In2TeP [Imma, orthorhombic] by DFT-LDA => near-Fermi-level density of states (DOS, window half-width ≈ 0.2 eV) 0.218 states/eV per atom
HfMo2Si2 [I4/mmm], on the lattice of HfNi2Si2 by r2SCAN meta-GGA => near-Fermi-level density of states (DOS, window half-width ≈ 0.2 eV) 0.777 states/eV per atom
Pd2CuSn [P-6m2] by PW91 => near-Fermi-level density of states (DOS, window half-width ≈ 0.2 eV) 0.403 states/eV per atom, average Fermi velocity 6.329 10⁵ m/s
TaNbHf3Mn [R3m, rhombohedral] by r2SCAN meta-GGA => near-Fermi-level density of states (DOS, window half-width ≈ 0.2 eV) 0.663 states/eV per atom
RbSbRu2O6 [P4/mmm, tetragonal] by r2SCAN meta-GGA => near-Fermi-level density of states (DOS, window half-width ≈ 0.2 eV) 0.410 states/eV per atom
Hf2Zr2CN3 [R3m, rhombohedral], +3% uniaxial strain parallel to [0001] by r²SCAN+rVV10 => near-Fermi-level density of states (DOS, window half-width ≈ 0.2 eV) 0.261 states/eV per atom
KLaNb2O6 [P4/mmm, tetragonal] by vdW-DF-cx => near-Fermi-level density of states (DOS, window half-width ≈ 0.2 eV) 0.278 states/eV per atom
ThIrCd [P-62m, hexagonal] by r2SCAN meta-GGA => near-Fermi-level density of states (DOS, window half-width ≈ 0.2 eV) 0.713 states/eV per atom
TaWC [P3m1], on the lattice of HfWC by DFT (PBE) => near-Fermi-level density of states (DOS, window half-width ≈ 0.2 eV) 0.376 states/eV per atom, average Fermi velocity 6.334 10⁵ m/s
Mg4Bi2Se [P4/mmm, tetragonal] by DFT-LDA => near-Fermi-level density of states (DOS, window half-width ≈ 0.2 eV) 0.373 states/eV per atom
InSn3 [Fm-3m, cubic], +1.6% uniaxial strain parallel to [111] by DFT (PBEsol) => near-Fermi-level density of states (DOS, window half-width ≈ 0.2 eV) 0.582 states/eV per atom, energy difference ΔE with respect to the unstrained lattice 0.251 meV per atom, applied uniaxial stress (σ > 0 for tension) -0.180 GPa
TiIrSi2 [P2_1/m, monoclinic] by DFT (PBEsol) => near-Fermi-level density of states (DOS, window half-width ≈ 0.2 eV) 0.536 states/eV per atom
InGaNSb [R3m, rhombohedral], biaxially strained by +2% in the (0001) plane, cell otherwise fixed by r²SCAN+D3(BJ) => near-Fermi-level density of states (DOS, window half-width ≈ 0.2 eV) 0.154 states/eV per atom
W6PtAl [Pm-3], +1.5% biaxial strain in the (001) plane by DFT (PBE) => near-Fermi-level density of states (DOS, window half-width ≈ 0.2 eV) 0.448 states/eV per atom, energy difference ΔE with respect to the unstrained lattice 13.13 meV per atom, average in-plane stress (tensile positive) 8.741 GPa
Ag2Cu3Se4 [P-43m], +1.6% biaxial strain in the (001) plane, other dimensions held by DFT-LDA (remark: doubtful) => near-Fermi-level density of states (DOS, window half-width ≈ 0.2 eV) 0.761 states/eV per atom
BaFe2HfO6 [P4/mmm, tetragonal], keeping the BaAl2HfO6 lattice by DFT (PBEsol) => near-Fermi-level density of states (DOS, window half-width ≈ 0.2 eV) 0.515 states/eV per atom, near-E_F spin polarization -50.41 %, highest spin moment of any atom 1.816 μ_B
FePd [R-3m], -2% biaxial strain in the (10-10) plane by WC => near-Fermi-level density of states (DOS, window half-width ≈ 0.2 eV) 0.942 states/eV per atom, average Fermi velocity 3.631 10⁵ m/s, near-E_F spin polarization -70.15 %, highest spin moment of any atom 2.952 μ_B; vs measured: unstrained FePd (CuAuI type, P4/mmm): ordered moment = 2.85 μB (for Fe)
TiSi3C3Sn [P3m1] by DFT-LDA => near-Fermi-level density of states (DOS, window half-width ≈ 0.2 eV) 0.397 states/eV per atom, highest spin moment of any atom 0.000 μ_B
NbWAl6 [P4/mmm, tetragonal] by DFT (PBEsol) => near-Fermi-level density of states (DOS, window half-width ≈ 0.2 eV) 0.418 states/eV per atom
Sr2RhO2S2 [Imm2, orthorhombic], -1.5% uniaxial strain parallel to [001] by DFT (PBE) => near-Fermi-level density of states (DOS, window half-width ≈ 0.2 eV) 0.477 states/eV per atom, near-E_F spin polarization -54.06 %, highest spin moment of any atom 0.382 μ_B, energy difference ΔE with respect to the unstrained lattice 1.919 meV per atom, applied uniaxial stress (σ > 0 for tension) -2.060 GPa
AuTe2I [Pmma, orthorhombic] by DFT (PBE) (remark: doubtful) => near-Fermi-level density of states (DOS, window half-width ≈ 0.2 eV) 0.121 states/eV per atom
B2 CoAl [Pm-3m] by LAK => near-Fermi-level density of states (DOS, window half-width ≈ 0.2 eV) 0.324 states/eV per atom, average Fermi velocity 2.760 10⁵ m/s, orientationally averaged unscreened plasma frequency 3.410 eV, orientation-averaged ρλ product 22.98 10⁻¹⁶ Ω m²
ordered Hf0.5Zr0.5C [R-3m, rhombohedral] by DFT (PBE) => near-Fermi-level density of states (DOS, window half-width ≈ 0.2 eV) 0.147 states/eV per atom, orientationally averaged unscreened plasma frequency 3.304 eV, in-plane Drude plasma frequency 3.288 eV, bare c-axis plasma frequency ω_p,c 3.336 eV, orientation-averaged ρλ product 29.73 10⁻¹⁶ Ω m², ρ_0λ within the basal plane 30.07 10⁻¹⁶ Ω m²
TiTaVSi6 [P2, monoclinic] by r2SCAN meta-GGA => near-Fermi-level density of states (DOS, window half-width ≈ 0.2 eV) 0.276 states/eV per atom